Simulation summary

Compound	Space group	Functional	ΔH_mix relative to BiTeI (P3m1) and SbTeI (P3m1) [meV per atom]
monoclinic BiSbTe2I2	Pm	r2SCAN+D4	-0.715